We ran r2SCAN on the (01-18) facet of Sc₄As₃S in R-3m and found that its surface formation energy is 0.69 J m-2. When the (100) facet of La₄Mg₃O₉ in Cc is calculated with r2SCAN, the surface formation energy is 0.92 J m-2.